Relaxed structures from a DFT study of F on O's site in amorphous In-Ga-Zn oxide (In:Ga:Zn = 10:1:1)

They can include metastable forms and reference structures, such as a clean host or a free molecule. Learned potentials proposed many of the starting structures, and made any amorphous part.

A periodic cell (FGa6In60O104Zn6, charge -1), relaxed in r2SCAN:
177
Lattice="13.3139 0 0 0 13.3139 0 0 0 13.3139" pbc="T T T"
O 1.772 7.745 0.003
O 10.767 7.663 0.021
O 12.407 2.124 0.127
O 2.341 4.796 0.115
In 6.296 3.347 0.174
O 8.483 10.762 0.188
In 6.413 6.805 0.341
In 12.965 7.679 0.259
Zn 10.804 5.636 0.359
O 1.781 2.305 0.465
In 6.504 9.794 0.466
O 5.932 11.819 0.73
O 4.601 2.343 0.908
In 8.053 12.705 0.855
O 9.974 0.167 1.038
O 4.804 5.535 1.003
O 12.69 5.529 1.014
O 4.899 8.447 1.006
In 9.618 9.252 0.984
In 2.839 9.515 0.965
In 12.854 11.2 0.967
In 0.449 0.929 1.263
In 2.863 6.439 1.409
O 9.635 3.133 1.597
Ga 8.504 4.687 1.648
In 2.897 3.387 1.917
O 1.203 10.499 1.918
O 11.153 10.523 2.005
O 9.977 5.736 2.112
O 6.984 3.613 2.202
O 6.975 0.432 2.346
O 7.398 6.309 2.257
O 12.673 7.923 2.435
O 12.785 12.893 2.423
O 2.674 8.13 2.63
O 6.436 9.866 2.692
O 3.663 10.659 2.74
In 5.293 12.012 2.674
In 5.601 1.968 2.835
O 2.108 5.149 2.857
In 10.746 12.662 2.922
O 9.198 8.873 2.991
O 4.193 0.427 3.106
In 5.822 5.198 3.122
In 11.914 5.785 3.082
O 1.58 1.951 3.233
Ga 10.361 2.853 3.252
O 12.073 3.586 3.252
In 4.755 8.712 3.302
O 4.373 3.652 3.421
O 8.851 11.862 3.384
Ga 1.979 10.911 3.541
In 11.248 9.041 3.576
O 4.672 6.704 3.905
In 8.501 6.93 3.934
In 1.049 7.873 3.914
O 10.011 1.193 3.962
Ga 2.812 0.858 4.19
In 7.838 10.227 4.219
In 7.863 0.206 4.306
O 10.536 7.011 4.394
O 1.885 12.55 4.434
O 6.322 11.956 4.497
In 0.264 3.054 4.577
O 9.576 3.926 4.58
O 13.137 6.378 4.643
O 6.677 1.998 4.689
In 3.243 5.339 4.689
O 1.066 9.825 4.751
O 7.071 5.427 4.92
O 11.474 12.366 4.934
Zn 7.743 3.606 5.165
O 7.746 8.382 5.25
O 4.519 9.612 5.202
In 0.083 12.764 5.412
O 1.695 4.201 5.536
O 2.257 7.102 5.527
O 11.557 9.392 5.586
O 3.47 1.588 5.702
O 12.936 1.462 5.885
In 10.582 0.663 6.066
Ga 10.604 4.22 6.091
O 12.44 4.179 6.126
O 4.44 4.273 6.194
In 5.39 11.267 6.235
O 8.551 0.232 6.258
In 5.467 1.927 6.429
In 10.89 7.556 6.382
In 0.644 5.837 6.553
In 3.368 8.605 6.589
Zn 2.888 3.153 6.74
O 7.389 10.65 6.703
In 13.226 9.669 6.798
In 5.936 5.48 6.899
O 10.013 5.72 6.896
O 7.103 3.411 7.048
O 10.399 2.67 7.128
O 5.808 13.194 7.11
O 0.366 11.736 7.249
In 7.528 8.634 7.321
O 12.764 7.461 7.355
O 4.619 7.198 7.452
O 1.73 9.289 7.689
In 12.672 2.763 7.766
O 4.201 10.528 7.807
O 9.568 8.327 7.91
In 7.863 12.435 7.9
O 10.961 13.279 7.934
O 7.358 6.532 7.998
O 1.525 3.068 8.071
O 1.956 5.931 8.207
O 4.539 2.045 8.32
O 2.771 13.148 8.306
In 8.62 2.808 8.36
In 2.226 11.169 8.497
Zn 12.652 12.747 8.57
O 12.746 4.687 8.836
In 9.346 6.243 8.781
Ga 3.511 6.633 8.957
O 12.092 9.659 8.96
Zn 10.139 9.861 9.013
In 4.79 13.23 8.999
O 8.43 0.893 9.166
O 13.137 1.293 9.182
O 4.989 5.361 9.223
In 1.994 1.453 9.281
O 6.779 8.881 9.297
O 9.218 11.553 9.313
O 9.696 4.227 9.55
In 12.934 7.669 9.484
O 6.471 11.902 9.479
Zn 10.251 0.029 9.772
In 5.027 3.33 9.832
In 1.417 4.51 9.755
In 5.102 10.065 9.764
In 6.303 6.942 9.926
O 3.749 8.349 9.862
O 7.175 3.25 10.025
O 10.96 6.808 10.119
O 1.212 10.793 10.321
O 3.917 11.755 10.405
O 2.928 3.034 10.507
O 12.03 12.454 10.461
In 11.616 4.71 10.572
O 2.586 6.085 10.682
O 8.24 6.362 10.682
O 5.251 0.983 10.912
In 7.372 1.25 10.923
In 12.489 10.516 10.864
O 9.752 9.638 11.003
In 8.055 10.978 11.023
In 2.047 8.514 11.142
O 1.615 0.745 11.209
O 0.039 3.575 11.22
O 10.665 1.387 11.256
In 12.777 1.044 11.384
In 8.481 4.299 11.381
In 9.534 7.715 11.618
O 6.136 10.317 11.713
F 12.907 6.253 11.834
O 5.468 6.722 11.801
In 2.12 12.05 11.822
O 5.003 3.638 11.918
In 3.897 5.376 12.098
In 5.283 12.332 12.065
O 7.538 12.838 12.051
In 3.381 1.802 12.326
O 10.425 4.39 12.287
O 2.851 10.116 12.364
O 8.041 2.409 12.563
O 12.739 9.697 12.752
O 3.557 13.119 12.95
O 0.332 12.682 13.034
In 10.22 1.975 13.23
In 0.351 3.982 13.22
O 7.96 8.177 13.223
O 7.681 5.017 13.252

A periodic cell (FGa6In60O104Zn6, charge -1), relaxed in HSE06:
177
Lattice="13.3139 0 0 0 13.3139 0 0 0 13.3139" pbc="T T T"
O 1.77 7.69 0.025
O 10.735 7.687 0.03
O 12.407 2.122 0.086
In 6.317 3.322 0.174
O 2.376 4.766 0.153
In 6.424 6.798 0.336
In 12.951 7.703 0.28
O 8.447 10.752 0.287
Zn 10.827 5.649 0.359
O 1.771 2.296 0.521
In 6.491 9.806 0.461
O 5.911 11.832 0.725
In 8.038 12.706 0.831
O 4.604 2.349 0.912
In 2.822 9.504 0.909
O 12.705 5.524 1.02
O 4.814 5.576 1.005
O 4.861 8.499 0.973
In 9.591 9.245 1.004
In 12.836 11.185 0.962
O 9.948 0.16 1.056
In 0.417 0.9 1.189
In 2.874 6.422 1.438
O 9.658 3.126 1.602
Ga 8.516 4.678 1.645
O 1.215 10.522 1.871
In 2.901 3.365 1.967
O 11.153 10.507 2.017
O 9.995 5.714 2.111
O 6.99 3.607 2.191
O 7.417 6.292 2.265
O 6.988 0.414 2.351
O 12.666 7.92 2.437
O 12.759 12.899 2.363
O 2.653 8.138 2.607
O 6.415 9.85 2.693
O 3.652 10.665 2.713
In 5.284 12.008 2.67
In 5.622 1.963 2.838
O 2.139 5.139 2.883
In 10.74 12.66 2.932
O 9.196 8.859 3.003
O 4.213 0.432 3.118
In 5.83 5.2 3.117
In 11.91 5.778 3.088
O 1.619 1.984 3.292
Ga 10.373 2.855 3.267
O 12.083 3.593 3.282
In 4.721 8.728 3.281
O 4.409 3.65 3.416
Ga 1.97 10.92 3.505
O 8.884 11.842 3.475
In 11.237 9.024 3.57
O 4.657 6.709 3.854
In 8.493 6.932 3.948
In 1.057 7.854 3.9
O 10.019 1.194 3.968
Ga 2.834 0.861 4.205
In 7.821 10.21 4.205
In 7.857 0.179 4.311
O 10.527 7.011 4.403
O 1.875 12.557 4.411
O 6.309 11.938 4.488
In 0.286 3.079 4.596
O 9.595 3.918 4.603
O 13.143 6.377 4.636
O 6.689 1.98 4.695
In 3.261 5.35 4.71
O 1.061 9.812 4.697
O 7.066 5.424 4.917
O 11.516 12.416 4.921
Zn 7.753 3.602 5.167
O 4.494 9.611 5.194
O 7.742 8.383 5.254
In 0.104 12.818 5.426
O 2.255 7.106 5.526
O 1.709 4.222 5.564
O 11.58 9.378 5.566
O 3.506 1.582 5.716
O 12.989 1.495 5.904
In 10.571 0.653 6.069
Ga 10.625 4.216 6.113
O 12.457 4.18 6.145
O 4.443 4.298 6.198
In 5.391 11.245 6.23
O 8.552 0.212 6.254
In 5.496 1.9 6.436
In 10.904 7.56 6.385
In 0.65 5.845 6.559
In 3.38 8.591 6.585
Zn 2.903 3.144 6.748
In 13.277 9.675 6.7
O 7.369 10.634 6.703
In 5.957 5.465 6.903
O 10.05 5.727 6.91
O 10.405 2.663 7.133
O 7.127 3.409 7.051
O 5.806 13.167 7.107
O 0.369 11.734 7.208
In 7.537 8.634 7.324
O 4.606 7.171 7.431
O 12.78 7.485 7.352
O 1.744 9.325 7.638
In 12.695 2.743 7.776
O 4.195 10.536 7.805
O 9.57 8.328 7.893
In 7.848 12.423 7.876
O 11.007 13.298 7.92
O 7.362 6.534 7.997
O 1.552 3.044 8.104
O 1.953 5.927 8.232
O 4.631 2.045 8.332
O 2.805 13.19 8.336
In 8.632 2.815 8.371
In 2.23 11.212 8.42
Zn 12.664 12.708 8.604
O 12.747 4.641 8.836
In 9.349 6.251 8.776
Ga 3.533 6.607 8.942
O 12.084 9.664 9.043
Zn 10.14 9.849 9.047
In 4.814 13.236 9.008
O 8.424 0.899 9.156
O 13.139 1.279 9.212
O 5.007 5.353 9.226
In 1.974 1.44 9.338
O 6.714 8.866 9.27
O 9.198 11.547 9.261
O 9.693 4.244 9.543
In 12.923 7.72 9.478
O 6.47 11.878 9.457
Zn 10.227 0.012 9.736
In 1.424 4.503 9.758
In 5.049 10.044 9.771
In 5.051 3.324 9.851
In 6.31 6.936 9.932
O 3.738 8.308 9.865
O 7.197 3.246 10.047
O 10.962 6.828 10.096
O 1.127 11.167 10.171
O 3.944 11.757 10.424
O 2.958 3.014 10.526
O 11.927 12.433 10.481
In 11.622 4.751 10.56
O 2.614 6.056 10.714
O 8.245 6.364 10.677
O 5.298 0.964 10.912
In 7.402 1.245 10.927
In 12.588 10.556 10.879
In 7.973 10.976 10.923
O 9.575 9.604 10.97
In 2.039 8.29 11.162
O 1.577 0.803 11.275
O 10.643 1.385 11.278
O 0.07 3.736 11.252
In 12.725 0.951 11.385
In 8.493 4.303 11.381
In 9.515 7.71 11.632
O 6.102 10.324 11.711
O 5.479 6.698 11.802
In 2.133 12.072 11.78
O 5.029 3.632 11.928
F 12.865 6.409 11.851
O 7.552 12.813 12.032
In 3.923 5.351 12.135
In 5.292 12.35 12.061
O 10.422 4.45 12.256
O 2.642 10.061 12.288
In 3.357 1.816 12.358
O 8.048 2.395 12.572
O 12.699 9.701 12.749
O 3.55 13.125 12.919
O 0.287 12.651 12.992
In 10.219 1.948 13.246
In 0.375 3.98 13.25
O 7.931 8.178 13.243
O 7.684 5.002 13.253
